| Crystal | System | Theory | Remark | Result |
|---|---|---|---|---|
| C54-TiSi2(001), restructured from the clean surface, after adsorbing 0.6 Br per nm² | reaction HBr(g) → Br(surface) + 1/2 H2(g), 1.57 nm² supercell | RPBE//r²SCAN+rVV10 | not checked against measurements; a rebuilt layer, which a real surface needn't reach | mean differential reaction energy over the range from zero to this coverage -1.17 eV |
| hydroxylated α-Al2O3(1-102), with 4.1 terminal OH and 4.1 bridging OH per nm², after replacing 8.2 OH per nm² by Cl | reaction OH(surface) + 1/2 Cl2(g) → Cl(surface) + 1/2 O2(g) + 1/2 H2(g), 1.22 nm² supercell | r²SCAN+rVV10 | not checked against measurements; a rebuilt layer, which a real surface needn't reach; the starting surface has a lower form | mean differential reaction energy over the range from zero to this coverage 1.83 eV |
| Ge(111), with one H on each top Ge atom, after adsorbing 21.7 O per nm² | reaction 1/2 O2(g) → O(surface), 1.25 nm² cell | r²SCAN+rVV10 | this method missed its lab check on metals; a rebuilt layer, which a real surface needn't reach | mean differential reaction energy over the range from zero to this coverage -2.64 eV; average reaction energy from 14.4 per nm² to this coverage -2.80 eV |
| initially bare α-quartz SiO2(0001), closed by siloxane bridges, after replacing 1.4 O per nm² by S | reaction O(surface) + H2S(g) → S(surface) + H2O(g), 1.44 nm² supercell | rev-vdW-DF2//r²SCAN+rVV10 | not checked against measurements | mean differential reaction energy over the range from zero to this coverage 1.55 eV; average reaction energy from 0.7 per nm² to this coverage 1.54 eV |
| rearranged surface-fluorinated wz-ZnO(10-10) slab bearing F, with a further 2 F substituted for each of 2.2 O atoms per nm² | reaction O(surface) + 2 HF(g) → 2 F(surface) + H2O(g), 1.34 nm² supercell | RPBE//r²SCAN+rVV10 | not checked against measurements; a rebuilt layer, which a real surface needn't reach | mean differential reaction energy over the range from zero to this coverage -0.08 eV |
| rearranged form of bare monoclinic ZrO2(001), after replacing 8.4 O per nm² by S | reaction O(surface) + 1/2 S2(g) → S(surface) + 1/2 O2(g), 1.07 nm² supercell | r²SCAN+rVV10 | not checked against measurements; a rebuilt layer, which a real surface needn't reach | mean differential reaction energy over the range from zero to this coverage 1.84 eV |
| reconstructed hydroxylated tetragonal SrTiO3(001), SrO-terminated, with OH bridging two Sr and lattice OH, after adsorbing 0.8 HF per nm² | reaction HF(g) → HF(surface, split or whole), 1.21 nm² supercell | r²SCAN+rVV10 | not checked against measurements; a rebuilt layer, which a real surface needn't reach | mean differential reaction energy over the range from zero to this coverage -1.78 eV |
| diamond(111), with one H on each top C atom, after replacing 18.3 H per nm² by Cl | reaction H(surface) + HCl(g) → Cl(surface) + H2(g), 0.88 nm² cell | HSE06//r²SCAN+rVV10 | r2SCAN+rVV10 missed its lab check on metals; a rebuilt layer, which a real surface needn't reach | mean differential reaction energy over the range from zero to this coverage 2.43 eV; average reaction energy from 13.7 per nm² to this coverage 2.39 eV |
| silver (100) surface, bare before adsorption, with 18.1 × 10¹⁴ F atoms/cm² adsorbed | reaction 1/2 F2(g) → F(surface), 1.33 nm² supercell | r²SCAN+rVV10 | this method missed its lab check; a rebuilt layer, which a real surface needn't reach | mean differential reaction energy over the range from zero to this coverage -2.66 eV; average reaction energy from 12.0 per nm² to this coverage -2.55 eV |
| H/c-TaN(100) (cubic phase) with 5.2 H atoms nm⁻² adsorbed on the originally clean surface | reaction 1/2 H2(g) → H(surface), 0.77 nm² supercell | RPBE//r²SCAN+rVV10 | not checked against measurements; r2SCAN+rVV10's magnetism here may be an artefact; the slab may be too thin; the starting surface has a lower form | mean differential reaction energy over the range from zero to this coverage -0.20 eV; average reaction energy from 2.6 per nm² to this coverage -0.16 eV |
| initially bare rutile GeO2(110), after replacing 8.4 O per nm² by S | reaction O(surface) + H2S(g) → S(surface) + H2O(g), 1.07 nm² cell | RPBE//r²SCAN+rVV10 | not checked against measurements; a rebuilt layer, which a real surface needn't reach; sensitive to the slab's thickness | mean differential reaction energy over the range from zero to this coverage 0.14 eV; average reaction energy from 5.6 per nm² to this coverage 0.38 eV |
| initially bare hexagonal La2O3(0001), after replacing 3.3 O per nm² by 2 Br each | reaction O(surface) + Br2(g) → 2 Br(surface) + 1/2 O2(g), 1.20 nm² cell | r²SCAN+rVV10 | not checked against measurements; a rebuilt layer, which a real surface needn't reach | mean differential reaction energy over the range from zero to this coverage -1.62 eV |